wurtzite AlN (P63mc), Be on Al's site next to Mg on Al's site, charge -1, spin 1/2, about Cs symmetry, nucleus: Mg with 4 N at 1.98 to 2.20 Å, part of the defect, 2.2 Å from the atom with the most spin
functional: HSE06
remark: the isotropic part lacks core polarization
²⁵Mg isotropic hyperfine coupling constant: 3.87 MHz
anisotropic ²⁵Mg hyperfine coupling constant b (A∥ = a + 2b): -2.21 MHz